Calculated properties

According to r2SCAN with HSE06's shift, non-crystalline Ti<sub>0.53</sub>Ga<sub>0.3</sub>Si<sub>0.17</sub>O<sub>1.85</sub> (remark: a learned potential made the glass) has a calculated optical gap E<sub>opt</sub> from Tauc extrapolation of 4.195 eV and a refractive index at 633 nm of 2.045. At the r2SCAN with HSE06's shift level, amorphous Ge37Se46Te17 (remark: a learned potential made the glass; this method failed a lab check: Tauc gap, between like materials) shows a calculated optical gap E<sub>opt</sub> from Tauc extrapolation of 0.937 eV. According to r2SCAN with HSE06's shift, non-crystalline Zr<sub>0.57</sub>Ti<sub>0.22</sub>Bi<sub>0.21</sub>O<sub>1.895</sub> (remark: a learned potential made the glass) has a calculated optical gap E<sub>opt</sub> from Tauc extrapolation of 3.902 eV and a refractive index at 633 nm of 2.321. At the r2SCAN with HSE06's shift level, amorphous Ba31Ti10Te59 oxide (remark: a learned potential made the glass) shows a calculated optical gap E<sub>opt</sub> from Tauc extrapolation of 3.912 eV and a refractive index at 633 nm of 2.001.